Computed values

According to rev-vdW-DF2 with HSE06 band edges, Sn at the Te position in CdTe (each chemical potential set to the energy per atom of the pure element) (remark: not checked against measurements) has a defect formation enthalpy with the Fermi energy at midgap of 2.63 eV and a favoured charge state with the Fermi energy at the middle of the band gap of 0.00 e. At the rev-vdW-DF2 with HSE06 band edges level, Ti at the Nb position in B-Nb2O5 (No. 15) (each chemical potential set to the energy per atom of the pure element) (remark: not checked against measurements) shows a defect formation enthalpy with the Fermi energy at midgap of 0.41 eV and a favoured charge state with the Fermi energy at the middle of the band gap of -1 e. According to r²SCAN+rVV10 with HSE06 band edges, H at the Te position in rhombohedral Sb2Te3 (No. 166) (Wyckoff 6c, CN = 3 (Sb), d_avg = 3.00 Å, μi = μi(elemental phase)) (remark: an unsure finite-size correction; a lower state may be missing; not checked against measurements) has a defect formation enthalpy with the Fermi energy at midgap of 1.66 eV and a favoured charge state with the Fermi energy at the middle of the band gap of 1 e. According to rev-vdW-DF2 with HSE06 band edges, interstitial C in GaAl7N8 (Cm) (an ordered alloy, with the pure elements as reservoirs) (remark: a lower state may be missing; not checked against measurements) has a defect formation enthalpy with the Fermi energy at midgap of 6.32 eV and a favoured charge state with the Fermi energy at the middle of the band gap of 1 e. At the rev-vdW-DF2 with HSE06 band edges level, Nb at the Mo position in 2H-MoTe2 (each chemical potential set to the energy per atom of the pure element) (remark: not checked against measurements) shows a defect formation enthalpy with the Fermi energy at midgap of -0.80 eV and a favoured charge state with the Fermi energy at the middle of the band gap of -1 e. According to r²SCAN+rVV10 with HSE06 band edges, Mg on In's site in In3AlAs4 (P-43m) (an ordered alloy, with the pure elements as reservoirs) (remark: not checked against measurements) has a defect formation enthalpy with the Fermi energy at midgap of -0.11 eV and a favoured charge state with the Fermi energy at the middle of the band gap of -1 e. According to rev-vdW-DF2 with HSE06 band edges, interstitial C in cristobalite-like GeSe2 (I-42d) (with the pure elements as reservoirs) (remark: a lower state may be missing; not checked against measurements) has a defect formation enthalpy with the Fermi energy at midgap of 2.76 eV and a favoured charge state with the Fermi energy at the middle of the band gap of 0.00 e. According to r²SCAN with HSE06 band edges, B at the Ge position in argutite (GeO2) (each chemical potential set to the energy per atom of the pure element) (remark: not checked against measurements) has a defect formation enthalpy with the Fermi energy at midgap of 1.93 eV and a favoured charge state with the Fermi energy at the middle of the band gap of -1 e. According to HSE, Nb at the Hf position in monoclinic HfO2 (each chemical potential set to the energy per atom of the pure element) (remark: a hybrid suits this metal reservoir poorly; not checked against measurements) has a defect formation enthalpy with the Fermi energy at midgap of 2.40 eV, a favoured charge state with the Fermi energy at the middle of the band gap of 1 e, a formation energy at the VBM for charge state +1 of -0.44 eV, a formation energy at the VBM for charge state 0 of 3.31 eV and a formation energy at the VBM for charge state -1 of 7.82 eV. At the HSE level, As at the Ga position in ZnInGaO4 (No. 160) (each chemical potential set to the energy per atom of the pure element) (remark: not checked against measurements) shows a defect formation enthalpy with the Fermi energy at midgap of 1.67 eV, a favoured charge state with the Fermi energy at the middle of the band gap of 2 e and a formation energy at the VBM for charge state +2 of -1.37 eV. According to rev-vdW-DF2 with HSE06 band edges, Sn at the Ba position in tetragonal perovskite BaTiO3 (each chemical potential set to the energy per atom of the pure element) (remark: the perfect host is probably unstable at 0 K; not checked against measurements) has a defect formation enthalpy with the Fermi energy at midgap of 4.37 eV and a favoured charge state with the Fermi energy at the middle of the band gap of 0.00 e. According to r²SCAN with HSE06 band edges, Sn at the Ti position in Pb2ZrTiO6 (No. 160) (each chemical potential set to the energy per atom of the pure element) (remark: not checked against measurements) has a defect formation enthalpy with the Fermi energy at midgap of 4.59 eV and a favoured charge state with the Fermi energy at the middle of the band gap of 0.00 e. At the r²SCAN with HSE06 band edges level, In on Al's site in ScAl7N8 (Cm) (an ordered alloy, on the 2a site with 4 N neighbours at a mean 1.91 Å, with the pure elements as reservoirs) (remark: not checked against measurements) shows a defect formation enthalpy with the Fermi energy at midgap of 3.33 eV and a favoured charge state with the Fermi energy at the middle of the band gap of 0.00 e. According to r²SCAN with HSE06 band edges, La at the Zn position in inverse spinel Zn2SnO4 (No. 91) (Wyckoff 4c, CN = 4 (O), d_avg = 1.99 Å, μi = μi(elemental phase)) (remark: not converged with the cell's size; not checked against measurements) has a defect formation enthalpy with the Fermi energy at midgap of -4.95 eV and a favoured charge state with the Fermi energy at the middle of the band gap of 1 e. According to HSE, the Si interstitial in β-Ga2O3 (No. 12) (each chemical potential set to the energy per atom of the pure element) (remark: a lower state may be missing; not checked against measurements) has a defect formation enthalpy with the Fermi energy at midgap of -2.29 eV, a favoured charge state with the Fermi energy at the middle of the band gap of 4 e and a formation energy at the VBM for charge state +4 of -10.74 eV. According to r²SCAN+rVV10 with HSE06 band edges, As at the B position in hexagonal BN (each chemical potential set to the energy per atom of the pure element) (remark: not converged with the cell's size; not checked against measurements) has a defect formation enthalpy with the Fermi energy at midgap of 5.15 eV and a favoured charge state with the Fermi energy at the middle of the band gap of 0.00 e. According to rev-vdW-DF2 with HSE06 band edges, H on O's site in monoclinic ZrO2 (P21/c) (on the 4e site with 3 Zr + 1 O neighbours at a mean 2.21 Å, with the pure elements as reservoirs) (remark: not checked against measurements) has a defect formation enthalpy with the Fermi energy at midgap of 3.74 eV and a favoured charge state with the Fermi energy at the middle of the band gap of 1 e. According to rev-vdW-DF2 with HSE06 band edges, Sc at the W position in tungstenite (WS2) (No. 194) (each chemical potential set to the energy per atom of the pure element) (remark: not checked against measurements) has a defect formation enthalpy with the Fermi energy at midgap of -0.66 eV and a favoured charge state with the Fermi energy at the middle of the band gap of -1 e. At the HSE level, Sb at the B position in c-BAs (each chemical potential set to the energy per atom of the pure element) (remark: not checked against measurements) shows a defect formation enthalpy with the Fermi energy at midgap of 5.33 eV, a favoured charge state with the Fermi energy at the middle of the band gap of 2 e, a formation energy at the VBM for charge state +2 of 3.51 eV, a formation energy at the VBM for charge state +1 of 4.49 eV and a formation energy at the VBM for charge state 0 of 5.91 eV. According to rev-vdW-DF2 with HSE06 band edges, the B interstitial in tetragonal SnO (each chemical potential set to the energy per atom of the pure element) (remark: an unsure finite-size correction; a lower state may be missing; not checked against measurements) has a defect formation enthalpy with the Fermi energy at midgap of 1.43 eV and a favoured charge state with the Fermi energy at the middle of the band gap of 1 e. At the r²SCAN with HSE06 band edges level, H at the O position in ferroelectric LiTaO3 (each chemical potential set to the energy per atom of the pure element) (remark: not checked against measurements) shows a defect formation enthalpy with the Fermi energy at midgap of 3.51 eV and a favoured charge state with the Fermi energy at the middle of the band gap of 1 e. At the rev-vdW-DF2 with HSE06 band edges level, the Cl interstitial in 4H-SiC (No. 186) (each chemical potential set to the energy per atom of the pure element) (remark: a lower state may be missing; not checked against measurements) shows a defect formation enthalpy with the Fermi energy at midgap of 7.90 eV and a favoured charge state with the Fermi energy at the middle of the band gap of 1 e. At the r²SCAN with HSE06 band edges level, O on N's site in Si2CN4 (Aea2) (on the 8b site with 1 C neighbours at a mean 1.21 Å, with the pure elements as reservoirs) (remark: not checked against measurements) shows a defect formation enthalpy with the Fermi energy at midgap of -0.29 eV and a favoured charge state with the Fermi energy at the middle of the band gap of 0.00 e. According to r²SCAN with HSE06 band edges, Mn on Al's site in zinc-blende AlAs (F-43m) (with the pure elements as reservoirs) (remark: not checked against measurements) has a defect formation enthalpy with the Fermi energy at midgap of 0.97 eV and a favoured charge state with the Fermi energy at the middle of the band gap of -1 e.